Simulation summary

We ran HSE06 on r²SCAN geometries on the metal atom (of those within 4 Å) whose 1s level changes most at interstitial H (charge +1) in amorphous In-Ga-Zn oxide (In:Ga:Zn = 3:1:2) (remark: such values missed their lab check; a learned potential made the glass; some sites include a lasting rearrangement of the glass) and found that its mean abs(C_Q) of ⁶⁷Zn for 6 sites with Zn as that atom is 25.1 MHz, its min abs(C_Q) of ⁶⁷Zn over 6 sites where the atom is Zn is 20.7 MHz, its upper end of the range of ⁶⁷Zn C_Q magnitudes across 6 sites occupied by zinc is 27.8 MHz and its 1σ dispersion in the magnitude of C_Q (e²qQ/h) for ⁶⁷Zn over 6 zinc sites is 3.4 MHz. We ran CCSD(T) with measured sublimation enthalpies and rev-vdW-DF2's formation energy of the solid on the reaction Ni(dmap)2(g) + 2 SiH4(g) → NiSi2(s) + CH3N(CH3)CH2C(CH3)O(g) + CH3NCH2(g) + 3/2 C2H2(g) + 11/2 H2(g) + H2O(g) (dmap: 1-dimethylamino-2-propoxide) and found that its ΔH(298 K) of reaction is 3.57 eV. When gaseous PO2 (name: phosphorus dioxide) is calculated with ωB97M-V without VV10//ωB97X-D3(BJ), the dipole moment μ is 1.53 D. When an Cu adatom at a close-packed step on Cu(100) with Si at alternate step-edge sites is calculated with DFT (PBEsol) (remark: the same calculation in r2SCAN+rVV10 missed its lab check on metal adatoms; the added element's arrangement is assumed), the energy change on adsorbing a free atom at the step's foot (negative if bound) is -3.747 eV.